double perovskite Sr2AlTaO6 (Fm-3m, No. 225)
functional: vdW-DF-C09
calculated band gap: 3.59 eV

Mn3Ge (I4/mmm, No. 139), +1% (100) biaxial strain, out-of-plane dimension fixed
functional: DFT-PBEsol
remark: not the ground state
lowest optical phonon at the zone centre (negative if imaginary): 208.2 cm⁻¹

CdY2Ag (P4/mmm, No. 123), biaxial ε∥ = +1.2%, (001) plane
functional: DFT-PBEsol
volume: 24.3 Å³/atom

SbO2At (Cmcm, No. 63)
functional: HSE06+D3(BJ)
calculated band gap: 0.00 eV